AsIn$_{3}$S$_{3}$ in R3m by r²SCAN → net magnetization 0.0 μ_B/atom
Cs$_{2}$O$_{3}$Sn$_{2}$ in Pnma by AMSET without the carriers' screening of phonons (r2SCAN's bands fitted to HSE06's, with spin-orbit coupling) → relative contribution of polar optical phonons to electron scattering in the pure crystal at 900 K 94 %, n-type power factor anisotropy at 900 K (AMSET, best-axis peak over worst-axis value at the same doping) 3.4, peak n-type thermoelectric power factor S²σ at 900 K along the most favorable axis, from AMSET 4.4 μW/(cm K²), electrical conductivity at an electron concentration of 10¹⁹ cm⁻³ and 900 K (AMSET) 1 S/cm, electron drift mobility μ computed using AMSET at a carrier density of 10¹⁹ cm⁻³ and 900 K 1 cm2/V·s
Y3Ni6Ga2 in Im-3m by r2SCAN with the coupling to phonons → r2SCAN Sommerfeld coefficient 21.64 mJ/(mol K²)
AlCsO$_{8}$Se$_{2}$ in P$\bar{3}$ by r²SCAN → shear modulus 25 GPa, elastic modulus (E) 59 GPa